When Bi25FeO39 in P1 is calculated with r2SCAN+U, the volume per atom is 16.5 A^3/atom. We ran r2SCAN+rVV10 on In4Se5 in C2, No. 5 and found that its volume per atom is 27.6 A^3/atom. We ran r2SCAN+rVV10 on KAuH3 in Cmmm, No. 65 and found that its volume per atom is 14.1 A^3/atom. When CdGa4ON4 in R3m, No. 160 is calculated with r²SCAN, the volume per atom is 12.1 A^3/atom.